r²SCAN gives an O atom (neighbours In at 2.10 Å (which has 5 O), In at 2.12 Å (5 O), In at 2.13 Å (5 O); 2.85 Å from the defect) at an O vacancy (charge +2; the missing O was bonded to 1 In, 1 Ga and 1 Zn; nearest metals Zn at 2.3 Å, In at 2.6 Å, Ga at 2.7 Å, Zn at 3.2 Å and In at 3.4 Å) in amorphous InGaZnO4 (remark: such values missed their lab check; a learned potential made the glass) a quadrupole coupling C_Q of ¹⁷O of 5.86 MHz and a field-gradient asymmetry η of 0.56.